First-principles data

Formula & Symmetry & Case & Method & Remark & Result \\
\hline
monoclinic HfO$_2$ & P2$_1$/c & S–Mg defect pair (S$_\text{O}$–Mg$_\text{Hf}$), lowest-energy configuration for each charge state & HSE06 & not checked against measurements & P$_{min}$ (q = -2, E$_F$ at VBM), lowest principal value of the elastic dipole tensor P$_{ij}$ (P > 0 for expansion) -0.4 eV; middle eigenvalue of the elastic dipole tensor, charge state -2, E$_F$ at the valence band maximum (positive for lattice expansion) 14.7 eV; highest elastic dipole principal value for the defect with charge -2, Fermi level at the top of the valence band (expansion positive) 19.6 eV \\
InP & - & P–Be defect pair (P$_\text{In}$–Be$_\text{In}$), lowest-energy configuration for each charge state & r²SCAN & - & P$_{min}$ (q = +1, E$_F$ at VBM), lowest principal value of the elastic dipole tensor P$_{ij}$ (P > 0 for expansion) -16.9 eV; middle eigenvalue of the elastic dipole tensor, charge state +1, E$_F$ at the valence band maximum (positive for lattice expansion) -16.7 eV; highest elastic dipole principal value for the defect with charge +1, Fermi level at the top of the valence band (expansion positive) -15.6 eV \\
α-Al$_2$O$_3$ & - & Ga–Cl defect pair (Ga$_\text{Al}$–Cl$_\text{O}$), lowest-energy configuration for each charge state & DD-r²SCAN & the supercell may bias an open shell's anisotropy; not checked against measurements & P$_{min}$ (q = +2, E$_F$ at VBM), lowest principal value of the elastic dipole tensor P$_{ij}$ (P > 0 for expansion) 19.1 eV; middle eigenvalue of the elastic dipole tensor, charge state +2, E$_F$ at the valence band maximum (positive for lattice expansion) 23.6 eV; highest elastic dipole principal value for the defect with charge +2, Fermi level at the top of the valence band (expansion positive) 42.4 eV \\
monoclinic ZrO2 & P21/c & N on O's site next to Si on Zr's site, in its lowest form at each charge & HSE06 & the supercell may bias an open shell's anisotropy; not checked against measurements & P$_{min}$ (q = +2, E$_F$ at VBM), lowest principal value of the elastic dipole tensor P$_{ij}$ (P > 0 for expansion) -8.8 eV; middle eigenvalue of the elastic dipole tensor, charge state +2, E$_F$ at the valence band maximum (positive for lattice expansion) 4.7 eV; highest elastic dipole principal value for the defect with charge +2, Fermi level at the top of the valence band (expansion positive) 15.2 eV \\
3C-SiC & - & O–Al defect pair (O$_\text{C}$–Al$_\text{Si}$), lowest-energy configuration for each charge state & DD-r²SCAN & not checked against measurements & P$_{min}$ (q = +1, E$_F$ at VBM), lowest principal value of the elastic dipole tensor P$_{ij}$ (P > 0 for expansion) 0.9 eV; middle eigenvalue of the elastic dipole tensor, charge state +1, E$_F$ at the valence band maximum (positive for lattice expansion) 1.5 eV; highest elastic dipole principal value for the defect with charge +1, Fermi level at the top of the valence band (expansion positive) 1.5 eV \\
low quartz (SiO$_2$) & - & S–Ge defect pair (S$_\text{O}$–Ge$_\text{Si}$), lowest-energy configuration for each charge state & HSE06 & not checked against measurements & lowest eigenvalue of the elastic dipole tensor in charge state 0 (positive for lattice expansion) 0.6 eV; second-largest principal component of the elastic dipole tensor for charge state 0 (positive if the defect expands the lattice) 3.5 eV; P$_1$ in the 0 charge state (elastic dipole principal values ordered P$_1$ ≥ P$_2$ ≥ P$_3$, positive for dilatation of the crystal) 9.8 eV \\
Ge & - & H–vacancy defect pair (H$_\text{i}$–V$_\text{Ge}$), lowest-energy configuration for each charge state & r²SCAN & the spin is unsure & P$_{min}$ (q = -1, E$_F$ at VBM), lowest principal value of the elastic dipole tensor P$_{ij}$ (P > 0 for expansion) -6.8 eV; middle eigenvalue of the elastic dipole tensor, charge state -1, E$_F$ at the valence band maximum (positive for lattice expansion) -6.8 eV; highest elastic dipole principal value for the defect with charge -1, Fermi level at the top of the valence band (expansion positive) 1.0 eV \\
cubic Y$_2$O$_3$ & Ia$\bar{3}$ & vacancy–Ge defect pair (V$_\text{Y}$–Ge$_\text{Y}$), lowest-energy configuration for each charge state & HSE06 & not checked against measurements & P$_{min}$ (q = -2, E$_F$ at VBM), lowest principal value of the elastic dipole tensor P$_{ij}$ (P > 0 for expansion) -7.1 eV; middle eigenvalue of the elastic dipole tensor, charge state -2, E$_F$ at the valence band maximum (positive for lattice expansion) 4.8 eV; highest elastic dipole principal value for the defect with charge -2, Fermi level at the top of the valence band (expansion positive) 17.1 eV \\
GaAs & - & Sn–N defect pair (Sn$_\text{Ga}$–N$_\text{As}$), lowest-energy configuration for each charge state & HSE06 & - & P$_{min}$ (q = -1, E$_F$ at VBM), lowest principal value of the elastic dipole tensor P$_{ij}$ (P > 0 for expansion) -10.2 eV; middle eigenvalue of the elastic dipole tensor, charge state -1, E$_F$ at the valence band maximum (positive for lattice expansion) -10.2 eV; highest elastic dipole principal value for the defect with charge -1, Fermi level at the top of the valence band (expansion positive) 6.3 eV \\
Si & - & F–Pt defect pair (F$_\text{i}$–Pt$_\text{Si}$), lowest-energy configuration for each charge state & HSE06 & - & P$_{min}$ (q = +1, E$_F$ at VBM), lowest principal value of the elastic dipole tensor P$_{ij}$ (P > 0 for expansion) -1.2 eV; middle eigenvalue of the elastic dipole tensor, charge state +1, E$_F$ at the valence band maximum (positive for lattice expansion) -1.2 eV; highest elastic dipole principal value for the defect with charge +1, Fermi level at the top of the valence band (expansion positive) 15.3 eV \\
HfZrO4 & Pc & Sr on Hf's site next to Y on Hf's site, an ordered alloy, in its lowest form at each charge & HSE06 & the pair may not be bound; not checked against measurements & P$_{min}$ (q = -3, E$_F$ at VBM), lowest principal value of the elastic dipole tensor P$_{ij}$ (P > 0 for expansion) 21.4 eV; middle eigenvalue of the elastic dipole tensor, charge state -3, E$_F$ at the valence band maximum (positive for lattice expansion) 37.1 eV; highest elastic dipole principal value for the defect with charge -3, Fermi level at the top of the valence band (expansion positive) 39.3 eV \\
GaN & - & Mg–As defect pair (Mg$_\text{Ga}$–As$_\text{N}$), lowest-energy configuration for each charge state & r²SCAN & the pair may not be bound; not checked against measurements & P$_{min}$ (q = -1, E$_F$ at VBM), lowest principal value of the elastic dipole tensor P$_{ij}$ (P > 0 for expansion) 22.4 eV; middle eigenvalue of the elastic dipole tensor, charge state -1, E$_F$ at the valence band maximum (positive for lattice expansion) 23.9 eV; highest elastic dipole principal value for the defect with charge -1, Fermi level at the top of the valence band (expansion positive) 23.9 eV \\